DFT results

r2SCAN meta-GGA gives an ordered alloy formed by replacing 1 out of every 2 Al atoms with Y in AlN (space group P63mc) (wurtzite, charge-neutral AlYN2 cell, space group P3m1, Y occupying entire (0001) planes, (10-10)[-12-10] shear with all other stress components relaxed) a distance between the Al-N neighbours that the load stretches most (at 14% shear strain) of 2.214 Å, a distance between the Al-N neighbours that the load stretches most (at 15.7% shear strain) of 2.252 Å, a distance between the Al-N neighbours that the load stretches most (at 17.5% shear strain) of 2.290 Å and a distance between the Al-N neighbours that the load stretches most (at 21% shear strain) of 2.453 Å.